cubic AlCuRu [F-43m], using the CoCuAl cell parameters by DFT-PBEsol => mean nearest-neighbor separation 2.363 angstrom, average of the 4 shortest interatomic distances from the Ru site 2.363 angstrom